DFT results

formula & case & theory & remark & C_Q(¹⁷O) [MHz] \\
\hline
amorphous InGaZnO4 with a low mass density of 5.53 g cm⁻³ & O atom (bonded to 4 In; 3.24 Å from the defect) at an O vacancy holding one H (charge +1; as H on metal; the missing O was bonded to 2 In and 1 Zn; nearest metals In at 1.9 Å, In at 2.0 Å, In at 3.2 Å, Zn at 3.4 Å and In at 3.4 Å) & HSE06 on r2SCAN geometries & such values missed their lab check; a learned potential made the glass; includes a lasting rearrangement of the glass & 2.21 \\